Crystal & Symmetry & Case & Method & Remark & Formation energy [eV] \\
\hline
VMo$_3$Te$_8$ & P$\bar{6}$m2 & neutral antisite vanadium on the Te sublattice (site 1 of 4), 36-atom simulation cell, with respect to the elemental phases & DFT-LDA & doubtful: it includes the strain energy of another functional's geometry & 3.01 \\
MoNb$_2$ZrN$_4$ & P3m1 & neutral N vacancy (VN) (next to 3 Mo and 3 Nb), 32-atom simulation cell, with respect to the elemental phases & SevenNet-0 (machine-learned potential) & - & 0.58 \\
Sr3Ni4Ge4 & I-43m & neutral Sr vacancy, 33-atom cell, from the pure elements & optB86b-vdW & doubtful: it includes the strain energy of another functional's geometry & 2.13 \\
Pt$_{14}$CoMo & P4/mmm & neutral Pt vacancy (VPt) (site 5 of 5), 32-atom simulation cell, with respect to the elemental phases & SevenNet-l3i5 (machine-learned potential) & - & 1.08 \\